{"formula": "bare (110) face of molybdenum", "case": "reaction C4H9S* → C4H9* + S* at a full inhibitor layer of butanethiol (bound by BuSH → C4H9S* + ½ H2; 5.9 per nm²), 1.54 nm² cell", "xc": "r²SCAN+rVV10", "remark": "a structure isn't fully relaxed", "Bader charge of the reacting Mo atom at the transition state [e]": 0.30, "Bader charge of the reacting C atom at the transition state [e]": -0.15, "Bader charge of the reacting S atom at the transition state [e]": -0.82}